methylated amorphous SiO2 with 2.8 × 10¹⁴ Si-CH3/cm² and 1.4 × 10¹⁴ OH/cm² (SiOCH model), reaction Co(CO)3(NO) → Co(CO)2(NO)* + CO, 10 Pa gas pressure, 1.45 nm² cell by transition-state theory on r²SCAN+rVV10 (remark: not checked against measurements; one patch of a glass that a learned potential made; the slab may have a lower form) => Arrhenius activation energy of desorption of the gaseous product (250 °C) 0.29 eV, log10 of the prefactor of desorption of the gaseous product in s⁻¹ (250 °C) 14.7, log10 of the rate constant of desorption of the gaseous product in s⁻¹ (250 °C) 11.9
amorphous InGaZnO4, Zn atom (bonded to 3 O; to 4 O without the defect; 3.80 Å from the defect) at an O vacancy holding two H (charge 0; as two H on metals; the missing O was bonded to 1 In, 1 Ga and 1 Zn; nearest metals Ga at 1.9 Å, Zn at 2.3 Å, In at 2.5 Å, Ga at 2.8 Å and Ga at 3.1 Å) by DFT-r2SCAN (remark: not checked against measurements; a learned potential made the glass; includes a lasting rearrangement of the glass; with the core hole its sign may differ) => initial-state Zn 1s binding-energy shift (relative to its element's mean in the defect-free film) 0.56 eV, initial-state Zn 1s binding-energy shift (relative to the same atom without the defect) 0.47 eV